DFT results

r2SCAN + transition-state theory with a kT/h prefactor gives missing O atom near the interface of amorphous HfO2 with amorphous Al2O3 (1.9 Å into the amorphous HfO2 from interface 1, total charge 0, reaction: the O vacancy + H2 → 2 H on its cations) (remark: one path at one site in one model; not checked against measurements) a log10(k_rev/s⁻¹) with zero-point energy correction at 125 °C of -4.7 and a log10(k_rev/s⁻¹) with zero-point energy correction at 400 °C of 2.8.

r2SCAN + transition-state theory with a kT/h prefactor predicts that an O vacancy near the interface of La-doped HfO2/SiO2 on Si(001) (4.8 Å into the amorphous HfO2 from interface 2, the first interface of SiO2 with HfO2, total charge +1, reaction: H in the O vacancy → the vacancy + H on a nearby anion) (remark: one path at one site in one model; the products have a lower arrangement; not checked against measurements) has a log10(k_rev/s⁻¹) with zero-point energy correction at 125 °C of 8.7 and a log10(k_rev/s⁻¹) with zero-point energy correction at 400 °C of 10.6.